Simulation summary

Within LAK on r2SCAN geometries, an O atom (neighbours Zn at 1.95 Å (which has 4 O), In at 2.07 Å (6 O), In at 2.12 Å (5 O); 2.42 Å from the defect) at an O vacancy holding two H (charge +1; as two H on metals; the missing O was bonded to 3 In and 1 Zn; nearest metals In at 2.0 Å, Zn at 2.1 Å, In at 2.3 Å, In at 2.5 Å and Zn at 3.6 Å) in non-crystalline In–Ga–Zn oxide with [In]:[Ga]:[Zn] = 2:1:2 (remark: a learned potential made the glass; the structure isn't a minimum in HSE06; this form is never the stable one in HSE06) is found to have a s-channel spin population in the atom's projector augmented-wave sphere of 0.004 electrons and an α minus β p-electron population in the atom's PAW sphere of 0.119 electrons. Within HISS, a vacant O site with NH introduced, located close to where amorphous SiO2 meets amorphous InGaZnO4 in model 2 (within non-crystalline SiO2, 5.7 Å from interface no. 2) (remark: one site in one model; not checked against measurements) is found to have a defect passivation energy versus isolated N2 and H2 molecules, negative if exothermic, EF at mid-gap of amorphous InGaZnO4 of -1.30 eV and a passivation reaction energy ΔE (reactant NH3, product H2, negative if exothermic), EF at amorphous InGaZnO4 midgap of -0.08 eV. the reaction Ru(cyclo[CCHCHCHCH])* → Ru* + cyclo[CCHCHCHCH]* on Ru/Si-terminated CsCl-type RuSi(110) was studied in r2SCAN+rVV10//rev-vdW-DF2 (remark: the same calculation in rev-vdW-DF2 missed its lab check; no saddle, and the path may rise further), where its proposed-path barrier height above the adsorbed initial state equals 1.79 eV. Within r2SCAN+rVV10, the reaction [C6H5N]H* + Hf(NMe2)4 → [C6H5N]Hf(NMe2)3* + HNMe2 (Hf(NMe2)4 = tetrakis(dimethylamido)hafnium) at a full inhibitor layer of aniline (bound by aniline + OH* → C6H6N* + H2O; 4.3 per nm²) on amorphous InGaZnO4 surface bearing 6.9 OH groups per nm² (surface cell area 1.16 nm²) (remark: not checked against measurements; a higher saddle may lie on the way; from a constrained structure, not a true saddle; one patch of a glass that a learned potential made; the slab has a lower form) is found to have a TS energy relative to separated reactants of 2.23 eV and an energy barrier with respect to the adsorbed state of 3.08 eV. A vacancy on the Mo sublattice in trimolybdenum silicide in Pm-3n was studied in RPBE + defect scattering theory (remark: not checked against measurements), where its dilute-limit defect resistivity per at.% equals 22.2 μΩ cm per at.%. Within ωB97M-V//ωB97X-D3(BJ), gaseous Ti(OtBu)2 (name: bis(tert-butoxo)titanium) is found to have a spin degeneracy of the electronic ground state of 3. anatase TiO2 co-doped with 2 V on Ti and 2 N on O sites per 8 formula units (most favorable arrangement found, P21 symmetry, no external stress, a ≤ b in the ideal anatase frame) was studied in PBEsol (remark: not checked against measurements; includes local shifts around the defects), where its average polar displacement of Ti along a equals 0.022 angstrom, its average polar shift of Ti in the b direction equals 0.022 angstrom and its mean Ti polar displacement ⟨uc⟩ equals 0.000 angstrom. The band of the symmetric C-H stretch of CH3 bonded to N (one mode per cell) at the reacting site after the step N-H* + Hf(NEtMe)4 → N-Hf(NEtMe)3* + HNEtMe on AlN(10-10) slab with a single H adsorbed on every top-layer N and a single NH2 on every top-layer Al (0.9 nm² surface cell) was studied in PBEsol (remark: not checked against measurements; the product may have lower forms), where its IR intensity per cell with the field normal to the surface equals 3.9 km/mol. Within ωB97M-V//ωB97X-D3(BJ), the gas-phase dissociative ionization e⁻ + EtSH → CH2SH + CH3⁺ + 2 e⁻ (parent molecule: ethanethiol) (remark: not checked against measurements) is found to have a thermochemical threshold at 0 K of 13.28 eV. Within HSE06, a vacancy on the Al sublattice in theta-aluminum(III) oxide (charge +1, spin 1, on the Al site with 4 O at a mean 1.77 Å, about C1 symmetry, nucleus: O with 3 Al at 1.76 to 1.84 Å, 7.72 Å from the atom with the most spin) (remark: the state is in doubt) is found to have a net p-electron spin within the atom's projector augmented-wave sphere of 0.017 electrons. Within LAK on r2SCAN geometries, an O atom (bonded to 1 In and 2 Ga; 3.09 Å from the defect) at an O vacancy holding two H (charge 0; as two H on metals; the missing O was bonded to 2 In, 1 Ga and 1 Zn; nearest metals Zn at 1.9 Å, Ga at 2.1 Å, In at 2.5 Å, In at 3.1 Å and In at 3.6 Å) in amorphous In-Ga-Zn oxide (In:Ga:Zn = 3:2:1) (remark: such values missed their lab check; a learned potential made the glass; the sign means little, as η is near 1) is found to have a ¹⁷O NMR quadrupolar coupling parameter C_Q of 3.71 MHz. Within HSE06 on r2SCAN geometries, an O atom (bonded to 1 In, 1 Ga and 2 Zn; 2.43 Å from the defect) at an O vacancy holding one H (charge -1; as H on metal; the missing O was bonded to 1 In and 2 Ga; nearest metals Ga at 1.8 Å, Ga at 1.8 Å, In at 2.1 Å, Ga at 3.6 Å and Ga at 3.6 Å) in non-crystalline In–Ga–Zn oxide with [In]:[Ga]:[Zn] = 2:3:1 (remark: such values missed their lab check; a learned potential made the glass; it may ionize in a larger cell; metals trap two of the electrons, and in HSE06 such forms are almost never as stable as charge +1) is found to have a ¹⁷O NMR quadrupolar coupling parameter C_Q of 4.22 MHz. Within ωB97M-V/SMD//B3LYP-D4 with no outer waters, [Si(C2H4NO2)(OH)5]²⁻ in aqueous solution (octahedral, singlet, ligand bound by 1 amine N; ligand, in any protonation state: glycinate) is found to have an IAO charge on Si of 1.80 e, an intrinsic atomic orbital charge on the glycinate ligand of -0.74 e, an average OH ligand charge (IAO) of -0.61 e and an IAO charge on the most positive H of 0.374 e. SiO/PtSi(011), Si-terminated, axes b < a < c was studied in optB88-vdW//rev-vdW-DF2 (remark: the same calculation in rev-vdW-DF2 missed its lab check on binding energies), where its harmonic free energy of adsorption at 10 Pa and 200 °C equals -1.32 eV, its harmonic free energy of adsorption at 10 Pa and 300 °C equals -1.07 eV and its harmonic free energy of adsorption at 10 Pa and 400 °C equals -0.82 eV. Within r2SCAN, a single interstitial Ca atom in a-AlN (+2 charge state, Fermi level at the middle of the gap, averaged over supercells using the most stable site in each) (remark: not checked against measurements; a learned potential made the glass) is found to have a solution energy relative to bulk Ca of -0.15 eV and a solution energy relative to a free Ca atom of -2.26 eV. Within r2SCAN+rVV10//rev-vdW-DF2, cyclo[CH2CH2CH2CH2CH2CH2]* on Ru(0001) (remark: the same calculation in rev-vdW-DF2 missed its lab check on binding energies) is found to have a harmonic free energy of adsorption at 10 Pa and 200 °C of 0.17 eV, a harmonic free energy of adsorption at 10 Pa and 300 °C of 0.39 eV and a harmonic free energy of adsorption at 10 Pa and 400 °C of 0.62 eV. the gas-phase dissociative electron attachment e⁻ + Bi(OMe)3 → Bi(OMe)2⁻ + OCH3 was studied in PBE0-D3(BJ)//ωB97X-D3(BJ) (remark: not checked against measurements), where its thermochemical threshold at 0 K equals 1.14 eV. Within r2SCAN on r2SCAN+rVV10 geometries, a t-HfO2 (110) slab in vacuum (P42/nmc, 2 cation layers) (indexed with a = 3.6 Å, b = 3.6 Å, c = 5.2 Å, 2 × (O → 2 F) per 26 Å² surface cell on each side) (remark: not checked against measurements; the film left that phase as it relaxed, and what it became depends on the search) is found to have a surface excess energy per unit area, averaged over the top and bottom surfaces and referenced to the crystal and free HF and H2O at 0 K of -1.688 J m-2, an energy with respect to the bulk monoclinic (P21/c) phase and isolated HF and H2O molecules at 0 K of -1222.5 meV per cation and an absolute vacuum-level difference between the two surfaces of 0.00 eV. A neutral Ge atom on Ga's site in c(4×4)β reconstruction of clean GaAs(001) (1.28 nm² supercell) was studied in r2SCAN+rVV10, where its mean Ge–host bond length with Ge two atomic layers below the topmost layer equals 2.44 angstrom, its mean length of the Ge atom's bonds to the host (in the fifth atomic layer) equals 2.46 Å, its mean length of the Ge atom's bonds to the host (in the seventh atomic layer) equals 2.45 Å and its mean length of the Ge atom's bonds to the host (in the ninth atomic layer) equals 2.48 Å. substitutional As at a site 4.4 Å below the W(110) surface was studied in r2SCAN+rVV10 on rescaled rev-vdW-DF2 geometries (remark: the same calculation in rev-vdW-DF2 missed its lab check on pure metals), where its formation energy of substitutional As at the W site relative to AsH3(g) − 3/2 H2(g) and W(s) equals 1.18 eV. Within PBEsol + Boltzmann transport with a constant relaxation time, NbPd2 in Immm (crystal structure from r²SCAN, cell edges a, b, c in order of increasing length) (remark: the same calculation in r2SCAN missed its lab check on Hall coefficients for a constant mean free path; the mean Hall coefficient's sign depends on the scattering that is assumed; so anisotropic that a polycrystal's value can lie far from the mean) is found to have an ordinary RH (B ∥ a, B → 0, 295 K) of 0.425 ×10⁻¹⁰ m³/C, an ordinary low-field Hall coefficient RH for B ∥ b at 295 K (negative for electrons) of -1.31 ×10⁻¹⁰ m³/C, a low-field ordinary Hall coefficient RH at 295 K for B ∥ c of 0.380 ×10⁻¹⁰ m³/C and a directional mean of the ordinary Hall coefficient for ωcτ ≪ 1 at 295 K (RH < 0 for electrons) of -0.167 ×10⁻¹⁰ m³/C. the breaking of the Si–N bond by two molecules of aqueous HF in a Si(NHSiH3)3-NH2 cluster representing silicon nitride (associative mechanism, 3 additional explicit waters, preformed etchant complex at 1 mol/L) was studied in ωB97M-V/SMD//B3LYP-D4 (remark: this method missed its lab check), where its ΔEel(separated reactants → reactant complex) equals -76.0 kJ mol⁻¹, its electronic energy of transition state 1 (silicon–fluorine bond formation) referenced to the infinitely separated reactants equals -66.3 kJ mol⁻¹, its adduct-intermediate electronic energy measured from the reactants at infinite separation equals -121.6 kJ mol⁻¹, its electronic energy of the silicon–nitrogen bond cleavage transition state (TS2) referenced to the infinitely separated reactants equals -86.1 kJ mol⁻¹ and its Eel(product complex) − Eel(separated reactants) equals -176.5 kJ mol⁻¹. Within r2SCAN, polar orthorhombic (Pca21) HfO2 with Sr on 3.12% of the cation sites and compensating vacancies on 1.56% of the O sites (biaxially strained (+1%) (001) film, one Hf31SrO63 special quasi-random supercell, monodomain state, direction 1 the long axis and direction 3 the polar axis, with P measured from fluorite) (remark: not checked against measurements) is found to have an elastic stiffness C44 of 89 GPa, an elastic stiffness C55 of 74 GPa and an elastic stiffness C66 of 112 GPa. the gas-phase reaction CH3CH2SH + cyclo[CH2SiH2CH2SiH2] → CH3CH2SSiH2CH2SiH2CH3 (second reactant: a molecular model of a carbosilane ring of two Si; surface modeled: a low-k organosilicate) was studied in ωB97M-V//ωB97X-D3(BJ), where its κ_Eckart (highest TS, 100 °C) equals 1.9, its κ_Eckart (highest TS, 200 °C) equals 1.5, its κ_Eckart (highest TS, 300 °C) equals 1.3 and its κ_Eckart (highest TS, 400 °C) equals 1.2.